Computed values

Within r2SCAN+rVV10 with HSE06 band edges, Rh(001) bonded to PbWO4(101) is found to have a φBn of 2.21 eV. Within r2SCAN with HSE06 band edges, ZrSi2 on AlSb(110) (remark: this method failed a lab check: a barrier's change between two contacts on one III–V crystal; this method failed a lab check: a barrier's change between two nitrides or other such compounds on Si or Ge) is found to have a φBn of 0.79 eV and a φBp of 0.78 eV. Within r2SCAN with HSE06 band edges, Sr5Si3 on top of Si(001), with F segregated at the interface (remark: this method failed its lab check) is found to have a φBn of 0.35 eV and a φBp of 0.77 eV. Within r2SCAN+rVV10, hexagonal Mg(0001)/tetragonal MnPt(101) is found to have a work per unit area to separate the interface into two free surfaces of 2.45 J/m^2, a shortest interatomic distance across the interface of 2.57 angstrom and a contact potential difference of -1.12 eV. Within r2SCAN+rVV10, R-3m Bi(0001) on P63/mmc GaS(0001) is found to have a shortest interatomic distance across the interface of 3.53 angstrom and an interface dipole Δ of 0.18 eV. Within r2SCAN+rVV10, P63/mmc Zr3Al3C5(0001) on Cmc21 Ge2ON2(100) (remark: this method failed a lab check: work of separation) is found to have a work per unit area to separate the interface into two free surfaces of 3.56 J/m^2. tetragonal MgGeP2(110) grown on tetragonal ZnSiAs2(110) was studied in HSE06 hybrid DFT (remark: not checked against measurements), where its ΔEv (MgGeP2 relative to ZnSiAs2) equals -0.65 eV and its ΔEc (MgGeP2 relative to ZnSiAs2) equals -0.26 eV. Within r2SCAN meta-GGA, Pd3B on top of SiGe(110) is found to have an interfacial energy of -0.48 J/m^2. Within dielectric-dependent PBE0, a Ti0.6Ba0.4O1.6/4H-SiC stack (remark: a learned potential made the glass) is found to have a calculated band gap of the dielectric of 5.711 eV. Zr2Cu on 3C-SiC(110) was studied in r2SCAN with HSE06 band edges (remark: this method failed its lab check), where its φBn equals 0.53 eV and its φBp equals 1.69 eV. Within r2SCAN+rVV10 with HSE06 band edges, monolayer ZrSe3 on Mg(10-10) (remark: the sheet didn't stay whole; this method failed a lab check: a barrier's change between two contacts, against spectra) is found to have a φBn of 0.206 eV and a φBp of 1.018 eV. Within r2SCAN+rVV10, cubic Cr(110)/trigonal B2O3(01-11) (remark: this method failed a lab check: work of separation) is found to have a work per unit area to separate the interface into two free surfaces of 0.94 J/m^2.